formula & symmetry & case & theory & remark & result \\
\hline
gas-phase formation of GeH3NHNH2 and H2 from GeH4 and N2H4 by protonolysis & - & - & transition-state theory with Eckart tunneling on PW6B95-D3(BJ)//ωB97X-D3(BJ) & the same calculation in ωB97M-V missed its lab check on rates & log10 of the rate constant in cm³ molecule⁻¹ s⁻¹ (100 °C, high-pressure limit) -39.7; log10 of the rate constant in cm³ molecule⁻¹ s⁻¹ (200 °C, high-pressure limit) -34.0; log10 of the rate constant in cm³ molecule⁻¹ s⁻¹ (300 °C, high-pressure limit) -30.3; log10 of the rate constant in cm³ molecule⁻¹ s⁻¹ (400 °C, high-pressure limit) -27.6 \\
amorphous Al2O3 with 7.2 OH per nm² & - & reaction C5H15N2Si* + H* → CH4 + C4H12N2Si* at a full inhibitor layer of tris(dimethylamino)(methyl)silane (bound by SiMe(NMe2)3 + H* → SiC5H15N2* + C2H7N; 1.8 per nm²), 1.11 nm² cell & transition-state theory on ωB97M-V//r2SCAN+rVV10 & r2SCAN+rVV10 missed its lab check on layers' densities and losses; one patch of a glass that a learned potential made; the slab has a lower form; with estimated vibrations & log10 of the net rate per site in s⁻¹, ignoring competing reactions (150 °C) -5.8; log10 of the net rate per site in s⁻¹, ignoring competing reactions (250 °C) -2.0; log10 of the net rate per site in s⁻¹, ignoring competing reactions (350 °C) 0.5; log10 of the net rate per site in s⁻¹, ignoring competing reactions (450 °C) 2.4 \\
the reaction SiH2I* → SiH2* + I* on Si-terminated MnP-type RhSi(011) (axes b < a < c) & - & - & harmonic transition-state theory on optB88-vdW//rev-vdW-DF2 & the same calculation in rev-vdW-DF2 missed its lab check on barriers & log10 of the forward rate constant in s⁻¹ (200 °C) 12.0; log10 of the forward rate constant in s⁻¹ (300 °C) 12.1; log10 of the forward rate constant in s⁻¹ (400 °C) 12.2; log10 of the backward rate constant in s⁻¹ (300 °C, per site at unit coverages) 10.9 \\
amorphous HfO2 with 6.7 OH per nm² & - & CF3C2H4SH adsorbed, 1.19 nm² cell, gas at 10 Pa & transition-state theory on HSE06-D3(BJ)//r2SCAN+rVV10 & not checked against measurements; one patch of a glass that a learned potential made & log10 of the equilibrium fractional coverage by the intact molecule, ignoring reactions (250 °C) -4.5 \\
bare TiSi2 (001) substrate (C54 phase) & - & surface Ti atom (bonded to 8 Si, and to N of the adsorbate; level with the adsorbate-free surface's top heavy atom; one of 2 alike) beside intact adsorbed benzotriazole, adsorption density 0.64 nm⁻² & r2SCAN ΔSCF on r2SCAN+rVV10 geometries & its lab check passed, but had no case like this; the thin slab distorts; the surface is metastable, as it has a lower form & core-level Ti 2p3/2 binding-energy shift (relative to the substrate's own line) 0.61 eV; initial-state part of the Ti 2p3/2 shift (relative to the substrate's own line) 0.93 eV; final-state (screening) part of the Ti 2p3/2 shift (relative to the substrate's own line) -0.32 eV \\
Rh & Fm-3m & Ti on Rh's site at the coherent twin boundary on (111) & DFT-r2SCAN & not checked against measurements & segregation energy (on the site nearest the fault plane, negative if bound) -0.056 eV; segregation energy (on the lowest site near the fault, negative if bound) -0.124 eV \\
Al termination of θ-CuAl2(110) at an adsorbate coverage of one S atom per simulation cell & - & cut with its top layer 1.35 Å above the next (Al) layer, termination variant 1, 163 Å² surface cell & DFT-r2SCAN & not checked against measurements & fraction of reflected electrons that keep their in-plane wavevector 0.82; fraction of electrons reflected into another band 0.24 \\
a-In–Ga–Zn–O with cation ratio In:Ga:Zn = 1:1:2 & - & Ga atom (neighbours O at 1.81, 1.83 and 1.84 Å; H at 1.65 Å; nearest metal Zn at 2.91 Å; 1.65 Å from the defect) at an O vacancy holding one H (charge -1; as H on metal; the missing O was bonded to 1 In, 1 Ga and 2 Zn; nearest metals Zn at 2.0 Å, Ga at 2.0 Å, In at 2.1 Å, Zn at 2.3 Å and Zn at 3.4 Å) & HSE06 on r2SCAN geometries & such values missed their lab check; a learned potential made the glass; it may ionize in a larger cell; metals trap two of the electrons, and in HSE06 such forms are almost never as stable as charge +1; the sign means little, as η is near 1 & quadrupole coupling C_Q of ⁷¹Ga 13.9 MHz; field-gradient asymmetry η 0.99 \\
gaseous MoHCl3(NCMe)2 & - & NCMe: acetonitrile & r2SCAN-D4//PBE0-D3(BJ) & - & energy of the broken-symmetry singlet relative to the triplet 34.3 kJ/mol \\
perovskite modification of SrTiO3 & - & (111) film clamped to the lattice of SrRuO3, space group R3c, pseudocubic axes a ≤ b ≤ c, single domain at 0 K and fixed strain & DFT-PBEsol & the same calculation in r2SCAN+rVV10 missed its lab check; functionals disagree over twofold along one direction; functionals disagree on whether it's polar; the cell is polar, so this may be a frozen ferroelectric's response; omits the quantum motion that keeps real SrTiO3 non-polar & lowest principal static permittivity 146; middle principal static permittivity 304; highest principal static permittivity 332 \\
amorphous SiO2 with 1.4 free OH per nm² & - & etch step (*O)SiF3 + HF(g) + H2O(g) → *OH + H2O(g) + SiF4(g) (HF breaking the last Si-O back bond, with H2O as the proton's relay; once the site has reacted with 2 HF), at the Si that starts bonded to F at 1.56, F at 1.57, F at 1.58 and O at 1.59 Å, whose 1.59 Å bond breaks, 1.45 nm² cell & r2SCAN+rVV10 & a lower adsorbed state, with the proton already passed, may exist; one patch of a glass that a learned potential made; one site of one small amorphous model; the surface is metastable, as it has a lower form & zero-point correction to the co-adsorption energy of both molecules before reaction 0.24 eV \\
gaseous SiMe2(OtBu) & - & name: (tert-butoxo)dimethylsilicon & ωB97M-V//ωB97X-D3(BJ) & - & Si 3p share of the orbital emptied by vertical ionization 52 %; Si 3s share of the orbital emptied by vertical ionization 14 %; O 2p share of the orbital emptied by vertical ionization 10 %; C 2p share of the orbital emptied by vertical ionization 9 %; H 1s share of the orbital emptied by vertical ionization 7 %; share of the orbital emptied by vertical ionization that lies outside the free atoms' occupied shells 5 % \\